DFT-PBEsol gives Zr3Fe4Sb2 (P-62m) (at 3 GPa) a lattice constant a of 6.519 Å, a lattice constant c of 3.916 Å, a density of 8.533 g/cm³, a mean distance to the nearest neighbour of 2.470 Å, a shortest distance from Zr to its first shell of neighbours of 2.436 Å and a longest distance from Zr to its first shell of neighbours of 2.436 Å.